## GaPt [Pm-3m, no. 221]
DFT (PBEsol) results
N(E) within ~0.2 eV of E_F: 0.408 states/eV per atom
average Fermi velocity: 7.830 10⁵ m/s

## Ti2Ni7 [C2/m]
DFT-LDA results
N(E) within ~0.2 eV of E_F: 0.979 states/eV per atom

## Sn2Hg2Sr3 [Immm, no. 71]
OFR2 results
N(E) within ~0.2 eV of E_F: 0.447 states/eV per atom

## SnMoSe4 [Cm]
HSE06 hybrid DFT results
N(E) within ~0.2 eV of E_F: 0.282 states/eV per atom

## Ga2CuPdCa [I-4m2, no. 119], at 2.5 GPa
HSE03 results
N(E) within ~0.2 eV of E_F: 0.395 states/eV per atom

## CoTaTi2 [Ama2, no. 40], on the lattice of Ti2TaIr
MGGAC results
N(E) within ~0.2 eV of E_F: 1.143 states/eV per atom

## Co2PtGe2 [P4/mbm, no. 127]
r2SCAN meta-GGA results
N(E) within ~0.2 eV of E_F: 0.617 states/eV per atom

## V5Nb [P-3m1, no. 164]
SCAN results
N(E) within ~0.2 eV of E_F: 1.585 states/eV per atom

## VMo2Si2 [P4/mbm, no. 127], -1.2% biaxial strain in the (001) plane
TM results
N(E) within ~0.2 eV of E_F: 0.807 states/eV per atom

## CrPd3 [I4/mmm], -2.4% biaxial strain in the (001) plane, other dimensions held
r2SCAN meta-GGA results
N(E) within ~0.2 eV of E_F: 1.165 states/eV per atom
spin polarization near E_F: 65.50 %
maximum local spin moment: 3.425 μ_B

## Ag3Pt [Pm-3m, no. 221]
HSE06 hybrid DFT results
remark: doubtful: the k-mesh, or the interpolation on it, may be too coarse
N(E) within ~0.2 eV of E_F: 0.251 states/eV per atom
average Fermi velocity: 11.45 10⁵ m/s

## AlB2-type TaB2 [P6/mmm]
vdW-DF-C09 results
N(E) within ~0.2 eV of E_F: 0.329 states/eV per atom
average Fermi velocity: 8.813 10⁵ m/s

## NiPd4 [I4/mmm, no. 139]
DFT (PBEsol) results
N(E) within ~0.2 eV of E_F: 1.633 states/eV per atom
spin polarization near E_F: -38.14 %
maximum local spin moment: 0.876 μ_B

## GaTaZrC [P-3m1, no. 164]
LAK results
N(E) within ~0.2 eV of E_F: 0.287 states/eV per atom

## Al4CuNi2 [R-3m, no. 166]
SCAN results
N(E) within ~0.2 eV of E_F: 0.331 states/eV per atom

## Ni3Ti5 [P4/mmm, no. 123], +2.4% biaxial strain in the (001) plane
MS0 results
N(E) within ~0.2 eV of E_F: 0.927 states/eV per atom